formula	method	remark	energy of reaction with all species adsorbed separately [eV]
breakdown of CCC already adsorbed on ruthenium (101̄1) into C2* and adsorbed C	RPBE//rev-vdW-DF2	not checked against measurements	-0.59